Compound  Space group  Functional  Remark  m<sub>e</sub>* [m0]
LiAgTa<sub>2</sub>Se<sub>6</sub>  R3  mBJ  -  0.55
Sc2Se3  C2/m  DFT (LDA)  doubtful  0.55
Cd2Pb2ZnSe5  R3m  mBEEF  -  0.68
AcLaTl<sub>2</sub>S<sub>4</sub>  P2/m  HSE12s  doubtful  1.33